First-principles data

Q: What does transition-state theory on ωB97M-V//r2SCAN+rVV10 give for the reaction O-[C3H9Si]* + Ru(EtCp)2 → O-Ru(EtCp)* + [C3H9Si]EtCp (Ru(EtCp)2 = bis(ethylcyclopentadienyl)ruthenium) at a full inhibitor layer of (dimethylamino)trimethylsilane (bound by SiMe3(NMe2) + H* → SiC3H9* + C2H7N; 2.5 per nm²), less one molecule per cell, on α-cristobalite SiO2(101) with 4.9 Q³ silanols per nm² (cell footprint 1.63 nm², gas pressure set to 10 Pa) (remark: not checked against measurements; a higher saddle may lie on the way; from a constrained structure, not a true saddle; the separated products may be too high; with estimated vibrations)?
A: The log10(r_net / s⁻¹) per site at 150 °C, competing reactions neglected is -39.6, the log10(r_net / s⁻¹) per site at 250 °C, competing reactions neglected is -32.7 and the log10(r_net / s⁻¹) per site at 350 °C, competing reactions neglected is -27.9.

Task: estimate the transition-state theory on r2SCAN+rVV10 result for the reaction MoO2Cl2 → MoO2Cl* + Cl* at a full inhibitor layer of 3-hexyne (bound by hexyne + H* → C6H11*; 2.5 per nm²) on a-HfO2 slab with 6.7 surface OH per nm² (cell footprint 1.19 nm², gas pressure set to 10 Pa) (remark: not checked against measurements; from a constrained structure, not a true saddle; one patch of a glass that a learned potential made; the product can fall back, so it assumes a further step that takes 1 s; the true top may be higher; with estimated vibrations).
Answer: log10(r_net / s⁻¹) per site at 250 °C, competing reactions neglected -6.0, log10(r_net / s⁻¹) per site at 400 °C, competing reactions neglected -7.8 and log10(r_net / s⁻¹) per site at 550 °C, competing reactions neglected -8.8

Q: What does transition-state theory on optB88-vdW//r2SCAN+rVV10 give for the reaction O-[C3H9Si]* + MoO2Cl2 → O-MoO2Cl* + [C3H9Si]Cl at a full inhibitor layer of hexamethyldisilazane (bound by SiMe3(NHSiMe3) + H* → SiC3H9* + SiC3H11N; 2.7 per nm²), less one molecule per cell, on amorphous Al2O3 with 7.2 OH per nm² (1.11 nm² cell, gas at 10 Pa) (remark: not checked against measurements; one patch of a glass that a learned potential made; the slab has a lower form; with estimated vibrations)?
A: The log10(r_net / s⁻¹) per site at 250 °C, competing reactions neglected is -3.5, the log10(r_net / s⁻¹) per site at 400 °C, competing reactions neglected is -3.2 and the log10(r_net / s⁻¹) per site at 550 °C, competing reactions neglected is -2.9.

Q: What does transition-state theory on rev-vdW-DF2//r2SCAN+rVV10 give for the reaction Ru(EtCp)2 → C14H17Ru* + H* (by C-H scission; Ru(EtCp)2 = bis(ethylcyclopentadienyl)ruthenium) at a full inhibitor layer of benzaldehyde (bound by benzaldehyde → C7H5O* + ½ H2; 2.5 per nm²), less one molecule per cell, on bare Ru(0001) (1.57 nm² cell, gas at 10 Pa) (remark: not checked against measurements; assumes that the H is carried off; with estimated vibrations)?
A: The log10(r_net / s⁻¹) per site at 150 °C, competing reactions neglected is 4.1, the log10(r_net / s⁻¹) per site at 250 °C, competing reactions neglected is 3.5 and the log10(r_net / s⁻¹) per site at 350 °C, competing reactions neglected is 2.8.

Task: estimate the transition-state theory on HSE06-D3(BJ)//r2SCAN+rVV10 result for the reaction O-H* + Mo(MeCp)(CO)2(NO) → O-Mo(CO)2(NO)* + MeCpH (Mo(MeCp)(CO)2(NO) = dicarbonyl(methylcyclopentadienyl)(nitrosyl)molybdenum) on β-Si3N4(0001) with 6.0 OH and 6.0 NH per nm² (1.50 nm² cell, gas at 10 Pa) (remark: r2SCAN+rVV10 missed its lab check on sticking probabilities; a higher saddle may lie on the way; an unconfirmed saddle; the slab has a lower form).
Answer: log10(r_net / s⁻¹) per site at 150 °C, competing reactions neglected -10.5, log10(r_net / s⁻¹) per site at 250 °C, competing reactions neglected -8.8, log10(r_net / s⁻¹) per site at 350 °C, competing reactions neglected -7.7 and log10(r_net / s⁻¹) per site at 450 °C, competing reactions neglected -6.8

Q: What does transition-state theory on r2SCAN+rVV10 give for the reaction C11H19O2* + H2O → Hthd + OH* at a full inhibitor layer of 2,2,6,6-tetramethyl-3,5-heptanedione (enol) (bound by Hthd → C11H19O2* + ½ H2; 1.3 per nm²) on clean tungsten (110) surface (cell footprint 1.48 nm², gas pressure set to 10 Pa) (remark: this method missed its lab check on layers' densities and losses; a higher saddle may lie on the way)?
A: The log10(r_net / s⁻¹) per site at 150 °C, competing reactions neglected is -25.0, the log10(r_net / s⁻¹) per site at 250 °C, competing reactions neglected is -18.6, the log10(r_net / s⁻¹) per site at 350 °C, competing reactions neglected is -14.2 and the log10(r_net / s⁻¹) per site at 450 °C, competing reactions neglected is -11.0.

Task: estimate the transition-state theory on r2SCAN+rVV10 result for the reaction Ru(EtCp)2 → Ru(EtCp)* + EtCp* (Ru(EtCp)2 = bis(ethylcyclopentadienyl)ruthenium) at a full inhibitor layer of aniline (bound by aniline → C6H6N* + ½ H2; 5.4 per nm²) on clean copper (111) surface (cell footprint 1.48 nm², gas pressure set to 10 Pa) (remark: not checked against measurements; a surface atom is drawn up, over an unknown barrier; from a constrained structure, not a true saddle; the final products' energy is unknown; with estimated vibrations).
Answer: log10(r_net / s⁻¹) per site at 150 °C, competing reactions neglected -39.8, log10(r_net / s⁻¹) per site at 250 °C, competing reactions neglected -32.3 and log10(r_net / s⁻¹) per site at 350 °C, competing reactions neglected -27.2